Simulation summary

beta-carborundum, iron substituting for silicon (FeSi), charge state q = 0
functional: PBEsol (partly with r2SCAN force constants) + T-matrix
remark: not checked against measurements; from a small supercell, whose images affect the defect strongly
first (lowest) phonon-scattering resonance frequency, from phase shifts, whether sharp or broad: 6.9 THz